Simulation summary

scheelite-type sodium metaperiodate by r2SCAN+rVV10 => heat of formation -0.75 eV per atom [experimental value: formation enthalpy = -429.3 kJ/mol (298.15 K)]
orthorhombic calcium dichloride (Pnnm) by HSE06 => theoretical direct band gap 6.89 eV [experimental value: band gap = 10.5 eV (single crystal, XPS and quantum yield)]
ordered GaSn0.5Ge0.5S3 (Fdd2) by r2SCAN => cohesive energy (Ec) 3.64 eV per atom
uraninite (uranium(IV) oxide), after r2SCAN+U structural relaxation by r2SCAN0 => theoretical bandgap energy 3.79 eV [experimental value: band gap = 1.87 eV (approximate value)]